Simulation summary

## NaO3 (#4), under uniaxial strain of -0.5% in the [001] direction
r2SCAN meta-GGA results
calculated energy band gap: 0.00 eV

## Al2NiPt (#123), under uniaxial strain of +0.8% in the [001] direction
HSE06 hybrid DFT results
cell volume per atom: 13.2 Å³ per atom

## AlGa2InP4 (#82)
GW (G0W0@PBEsol) results
calculated energy band gap: 2.21 eV

## NZr (#189), biaxially strained by +2.4% in the (0001) plane, cell otherwise fixed
PET-OMAD-S (machine-learned potential) results
strain energy: 21.69 meV/atom
half-trace of the in-plane stress tensor (compression negative): 10.78 GPa